{"formula": "AlGaCa₂", "sg": "Cmcm", "case": "Zn_Al, 1 in 8", "xc": "PET-OMat-S (machine-learned potential)", "substitution energy E_sub [eV]": 0.08}
{"formula": "SiC₂N₄", "sg": "Pn3̄m", "case": "Ru_Si, 1 in 8", "xc": "PBEsol", "substitution energy E_sub [eV]": 6.46}
{"formula": "Cu3AsS4", "sg": "P-43m", "case": "F substituting for S, 1 in 16", "xc": "MS-PBEl", "remark": "doubtful: it includes the strain energy of another functional's geometry", "substitution energy E_sub [eV]": -1.94}
{"formula": "Mg3Au2Zn4", "sg": "C2/m", "case": "Li substituting for Zn (next to 2 Au, 6 Mg and 2 Zn), 1 in 16", "xc": "MACE-MPA-0 (machine-learned potential)", "substitution energy E_sub [eV]": -0.20}
{"formula": "CdBeSe₂", "sg": "Pna2₁", "case": "Bi_Se (site 1 of 2), 1 in 16", "xc": "PET-OMat-S (machine-learned potential)", "substitution energy E_sub [eV]": 2.94}
{"formula": "A15 Mo3Al", "sg": "Pm-3n", "case": "Bi substituting for Mo, 1 in 24", "xc": "AM05", "remark": "doubtful: it includes the strain energy of another functional's geometry", "substitution energy E_sub [eV]": 3.82}
{"formula": "MgAu3Cu", "sg": "C2/c", "case": "Li substituting for Mg, 1 in 6", "xc": "r2SCAN", "substitution energy E_sub [eV]": 0.13}
{"formula": "ZnLaC", "sg": "C2/m", "case": "Mg_Zn, 1 in 8", "xc": "PBEsol", "substitution energy E_sub [eV]": 0.64}
{"formula": "V2NbMoS8", "sg": "Imm2", "case": "Cd substituting for V, 1 in 4", "xc": "PET-OMat-S (machine-learned potential)", "remark": "doubtful: it includes the strain energy of another functional's geometry", "substitution energy E_sub [eV]": 3.98}
{"formula": "La8GeP3Te4", "sg": "R-3m", "case": "S substituting for Te (site 1 of 2), 1 in 8", "xc": "PET-MAD-S 1.6 (machine-learned potential)", "substitution energy E_sub [eV]": -0.86}
{"formula": "La3Pd2CuAl3", "sg": "P31m", "case": "Y substituting for La, 1 in 9", "xc": "PBEsol", "substitution energy E_sub [eV]": -0.22}
{"formula": "Sn5S6Se4", "sg": "Cm", "case": "In substituting for Sn (next to 6 S), 1 in 10", "xc": "r²SCAN+D3(BJ)", "substitution energy E_sub [eV]": 0.54}